Calculated properties

PBE+D3(BJ) gives a sheet of BiSbSe2I2 (space group P21/m) (2 layers) an electron affinity χ of 4.3 eV.
PBE+D3 gives Va_In⁰ in beta-InSe (32-atom supercell, In-rich conditions) (remark: doubtful: it includes the strain energy of another functional's geometry) a ΔEf of 2.5 eV.
PBEsol predicts that a (100)-oriented surface of TiMoSi2 (titanium molybdenum silicide) (space group No. 44) (7.7 Å thick) has a work function of 3.9 eV.
MACE-MPA-0+D3(BJ) (machine-learned potential) gives a neutral N vacancy (next to 2 B) in AlB2N2P (space group Cm) (36-atom cell, from the pure elements) a ΔEf of 3.1 eV.
Experimentally, CdO (Fm-3m) has a mean surface energy of 0.5 J/m² (rough surface enthalpy from heat of dissolution of powder, heat of solution calorimetry). SevenNet-l3i5 (machine-learned potential) gives a (001)-oriented surface of monteponite (CdO) (11.7 Å thick) an E_surf of 0.5 J m⁻².
PBE predicts that intermetallic BaLu2Zr (space group No. 187) (remark: doubtful: it includes the strain energy of another functional's geometry) has an E_f of 0.2 eV/atom.
PBE predicts that Ag substituting for Si in stishovite (SiO2) (space group P42/mnm) (1 in 8) (remark: doubtful: it includes the strain energy of another functional's geometry) has an energy of substitution of 10.5 eV.
r²SCAN gives Cr (001) (space group No. 229) (9.8 Å thick) (remark: doubtful) a magnetic moment per atom of 0.6 μB per atom.
r²SCAN gives an isolated sheet of HfSnSe2Te2 (space group No. 10) (1L) (remark: doubtful: the k-mesh, or the interpolation on it, may be too coarse) a D(E) averaged from about 0.2 eV below to about 0.2 eV above EF of 0.253 states/eV per atom.
LDA predicts that In_Si in GeSi2N4 (space group No. 122) (doped with 12.5% indium) has a total spin magnetic moment of the cell of 0.994 μ_B and a maximum local spin moment of 0.064 μ_B.
LDA predicts that intermetallic Ru2CoNiAl2 (space group No. 10) has a magnetic moment per atom of 0.0 μB per atom.
PBEsol predicts that a (100)-oriented surface of PbSnS2 (lead tin sulfide) (space group No. 12) (8.2 Å thick) has an electron affinity χ of 3.5 eV.
PBE predicts that the (11-20) surface of Ti3NbAl2C2 (space group P3m1) (4.6 Å film) has a work function of 3.7 eV.
LDA gives Va_B⁰ in BN (space group No. 42) ((010) biaxial strain ε = +0.75%, 24-atom cell, B-rich limit) (remark: doubtful: it includes the strain energy of another functional's geometry) a ΔEf of 10.4 eV.
In the lab, AlAs (zincblende, F-43m) shows an electron affinity of 3.5 eV (298 K). RPBE gives wurtzite AlAs (11-20) (space group No. 186) (6.0 Å thick) an electron affinity χ of 4.2 eV.
optB86b-vdW predicts that the (010) surface of Mg2SnS3 (space group Immm) (11.0 Å film) (remark: doubtful: it includes the strain energy of another functional's geometry) has an E_surf of 0.3 J m⁻².
MACE-MPA-0 (machine-learned potential) predicts that Va_S⁰ (site 2 of 3) in MoSTe (space group No. 8) (27-atom supercell, elemental reference states) (remark: doubtful: it includes the strain energy of another functional's geometry) has a ΔEf of 2.6 eV.
PBE gives the (001) surface of RuRh (space group C2/m) (4.6 Å film) an avg. NN distance rNN of 2.560 Å, a slab thickness between the outermost nuclei of 3.265 Å and a minimum interatomic distance of 2.560 Å.
r²SCAN gives wurtzite SiC (10-10) (H-capped slab of thickness 16.0 Å) an electron affinity χ of 2.2 eV.
PBEsol gives Pb_Sn in beta-Sn (space group No. 141) (doped with 6.25% lead) a D(E) averaged from about 0.4 eV below to about 0.4 eV above EF of 0.497 states/eV per atom.
LDA predicts that Hf3SnS8 (space group P-3m1) has a calculated Eg of 0.0 eV.
PBE gives a (10-10)-oriented film of AuCuSb2 (gold copper antimonide) (about 11 Å thick, with indium in place of the outermost antimony) an avg. NN distance rNN of 2.696 Å, a distance between the outermost atomic planes of 9.561 Å and a minimum distance d_min from a substitution site to any atom in the rest of the slab of 2.745 Å.
AM05 predicts that intermetallic Fe2Co (space group No. 69) has a D(E) averaged from about 0.2 eV below to about 0.2 eV above EF of 0.798 states/eV per atom, a ⟨vF⟩ of 3.478 10⁵ m/s, a spin polarization near the Fermi level of -30.50 % and a maximum local spin moment of 2.451 μ_B.
r²SCAN gives Va_Y⁰ in YRu3B2 (yttrium ruthenium boride) (space group No. 191) (36 atoms per supercell) an average outward relaxation of the first-neighbor shell around the defect of -0.015 Å and a maximum displacement of a host atom from its unrelaxed position of 0.397 Å.
SevenNet-l3i5 (machine-learned potential) gives intermetallic CoNiAl2 (110) (space group No. 123) (4.0 Å thick) an E_surf of 1.6 J m⁻².
r²SCAN predicts that TaMoAs4 (space group P1) has a lattice parameter a of 3.383 Å, a unit-cell edge length b of 4.912 Å, a c-axis length of 7.015 Å, a D_calc of 9.081 g/cm^3, an avg. NN distance rNN of 2.587 Å and an average distance from Ta to its 11 nearest neighbors of 2.842 Å.
PBE predicts that intermetallic Fe3Ni2 (001) (space group No. 12) (11.0 Å thick) has a work function of 4.6 eV.
PBE+D3(BJ) predicts that a (101)-oriented surface of NaGaSe2 (sodium gallium selenide) (space group No. 140) (4.9 Å thick) has an electron affinity χ of 2.6 eV.
PBE gives WMoSi4 (tungsten molybdenum silicide) (space group No. 12) (remark: doubtful: it includes the strain energy of another functional's geometry) an E_f of -0.4 eV/atom.
In experiments on Co (phase not stated), the ordered moment is 1.71 μB (for Co, spin moment, 3d plus 4s, neutron diffraction). LDA predicts that dhcp Co (space group No. 194) has a D(E) averaged from about 0.2 eV below to about 0.2 eV above EF of 0.984 states/eV per atom, a ⟨vF⟩ of 3.046 10⁵ m/s, a spin polarization near the Fermi level of -64.47 % and a maximum local spin moment of 1.593 μ_B.
PBE predicts that the (001) surface of Ni3In2Sb2 (space group C2/m) (10.3 Å film) has an E_surf of 0.8 J m⁻².
PBEsol gives a (010)-oriented surface of MgZnO2 (magnesium zinc oxide) (space group No. 8) (4.9 Å thick) an avg. NN distance rNN of 1.902 Å, a slab thickness between the outermost nuclei of 3.278 Å and a minimum interatomic distance of 1.854 Å.